Simulation summary

crystal  symmetry  system  functional  result
BaSrMgAs2(100) surface  Cmc2_1  slab thickness = 6.8 Å  HSE  E_vac − E_VBM 3.72 eV
Tl3ClBr2  C2/m  S substituting for Cl, 1-in-5 replacement  HSE  calculated E_LUMO − E_HOMO 0.000 eV